DFT results

Calculations on HfCl4 adsorbed on a full inhibitor layer of phenol (bound by phenol → C6H5O* + ½ H2; 2.7 per nm²) on bare (110) face of tungsten (cell footprint 1.48 nm²) with r²SCAN+rVV10 (remark: not checked against measurements) yield a molecular adsorption energy, E(surface + molecule) − E(surface) − E(molecule) of -0.82 eV.

Calculations on the reaction C3H7O* + H2 → iPrOH + H* at a full inhibitor layer of isopropanol (bound by iPrOH → C3H7O* + ½ H2; 5.0 per nm²) on clean (100)-oriented TiN surface (10 Pa gas pressure, 1.78 nm² cell) with transition-state theory on optB88-vdW//r²SCAN+rVV10 (remark: r2SCAN+rVV10 missed its lab check on layers' densities and losses; the reference surface relaxed to a lower form) yield an Ea for desorption of the gaseous product (Arrhenius, 250 °C) of 0.98 eV, a log10 of the first-order rate constant for desorption of the gaseous product in s⁻¹ at 250 °C of 9.2 and a log10 of the reaction probability at 250 °C of -14.3.

Calculations on hydridodimethylaluminium adsorbed on a full inhibitor layer of butanethiol (bound by BuSH → C4H9S* + ½ H2; 6.1 per nm²), less one molecule per cell, on bare (111) face of copper (cell footprint 1.48 nm²) with r²SCAN+rVV10 yield a shortest Al–Cu distance between the molecule and the surface (Al in the molecule, Cu in the surface) of 2.77 Å, a shortest H–Cu distance between the molecule and the surface (H in the molecule, Cu in the surface) of 1.61 Å, a nearest-neighbor distance from the molecule's Al to inhibitor S of 2.35 Å, a height of the precursor's Al relative to the undisturbed layer's topmost non-H atom of -4.3 Å and a net Bader charge of the adsorbed molecule of 0.21 e.

With rev-vdW-DF2//r²SCAN+rVV10, we obtain for MoO2Cl2 adsorbed on a full inhibitor layer of 3-hexyne (bound by hexyne + H* → C6H11*; 2.5 per nm²), less one molecule per cell, on amorphous HfO2 with 6.7 OH per nm² (1.19 nm² cell) (remark: not checked against measurements; includes a rearrangement of the surface; one patch of a glass that a learned potential made) a molecular adsorption energy, E(surface + molecule) − E(surface) − E(molecule) of -0.76 eV.

Calculations on the reaction Hf(NMe2)4 → C8H23HfN4* + H* (by C-H scission; Hf(NMe2)4 = tetrakis(dimethylamido)hafnium) at a full inhibitor layer of phenol (bound by phenol → C6H5O* + ½ H2; 2.5 per nm²), less one molecule per cell, on bare Ru(0001) (1.57 nm² cell) with optB88-vdW//r²SCAN+rVV10 (remark: not checked against measurements) yield a reaction energy before product desorption, relative to the separated reactants of -1.05 eV.

Calculations on the reaction O-H* + HfCl4 → O-HfCl3* + HCl at a full inhibitor layer of benzoic acid (bound by PhCOOH + OH* → C7H5O2* + H2O; 3.4 per nm²), less one molecule per cell, on amorphous SiO2 with 4.1 OH per nm² (1.45 nm² cell, gas at 10 Pa) with transition-state theory on ωB97M-V//r²SCAN+rVV10 (remark: not checked against measurements; one patch of a glass that a learned potential made; the slab has a lower form; with estimated vibrations) yield an Arrhenius activation energy of the reaction from the adsorbed state at 250 °C of 1.08 eV, a log10 k_fwd (k_fwd in s⁻¹, adsorbed reactant) at 250 °C of 2.7, a log kb (base 10, backward reaction, s⁻¹) at 250 °C of 11.8 and a log10 of the reaction probability at 250 °C of -0.1.

With transition-state theory on optB88-vdW//r²SCAN+rVV10, we obtain for the reaction Mo(NtBu)2(NMe2)* + H2 → MoH(NtBu)(NHtBu)(NMe2)* (with further changes of bonds) on O-Mo(NtBu)2(NMe2)* on amorphous TiO2 (4.1 OH nm⁻²) formed from (tBuN)2(NMe2)2Mo and O-H* by HNMe2 elimination (10 Pa gas pressure, 1.46 nm² cell) (remark: not checked against measurements; one patch of a glass that a learned potential made; other bonds change too; the precursor's own reaction is doubtful; the product can fall back, so it assumes a further step that takes 1 s; with estimated vibrations) a log10(r_net / s⁻¹) per site at 150 °C, competing reactions neglected of -4.7, a log10(r_net / s⁻¹) per site at 250 °C, competing reactions neglected of -4.3, a log10(r_net / s⁻¹) per site at 350 °C, competing reactions neglected of -5.4 and a log10(r_net / s⁻¹) per site at 450 °C, competing reactions neglected of -6.3.

With transition-state theory on r²SCAN+rVV10, we obtain for the reaction N-H* + Ru(EtCp)2 → N-Ru(EtCp)* + EtCpH (Ru(EtCp)2 = bis(ethylcyclopentadienyl)ruthenium) at a full inhibitor layer of (3-aminopropyl)triethoxysilane (bound by APTES → SiC9H22NO3* + H*; 1.7 per nm²), less one molecule per cell, on NH2/NH-terminated amorphous Si3N4 (4.3 NH2/nm², 4.3 NH/nm²) (10 Pa gas pressure, 1.16 nm² cell) (remark: not checked against measurements; an unconfirmed saddle; its edge-sharing tetrahedra may be unusually reactive; one patch of a glass that a learned potential made; the slab has a lower form; with estimated vibrations) an Arrhenius activation energy of the reaction from the adsorbed state at 250 °C of 2.47 eV, a log10 of the frequency factor for reaction of the adsorbed molecule in s⁻¹ at 250 °C of 12.9, a log10 k_fwd (k_fwd in s⁻¹, adsorbed reactant) at 250 °C of -10.8, a log kb (base 10, backward reaction, s⁻¹) at 250 °C of 10.7 and a log10 of the reaction probability at 250 °C of -20.1.

With transition-state theory on r²SCAN+rVV10, we obtain for the reaction [C2H5O]* + Hf(NMe2)4 → NMe2* + [C2H5O]Hf(NMe2)3 (Hf(NMe2)4 = tetrakis(dimethylamido)hafnium) at a full inhibitor layer of ethanol (bound by EtOH + OH* → C2H5O* + H2O; 5.7 per nm²), less one molecule per cell, on wurtzite CoO(0001) with 5.7 bridging OH per nm² (a model of cobalt's native oxide) (1.40 nm² cell, gas at 10 Pa) (remark: not checked against measurements; from a constrained structure, not a true saddle; in the adsorbed product the ligand only bridges to the surface; other bonds change too; with estimated vibrations) a log10(r_net / s⁻¹) per site at 150 °C, competing reactions neglected of -7.8, a log10(r_net / s⁻¹) per site at 250 °C, competing reactions neglected of -7.4 and a log10(r_net / s⁻¹) per site at 350 °C, competing reactions neglected of -7.0.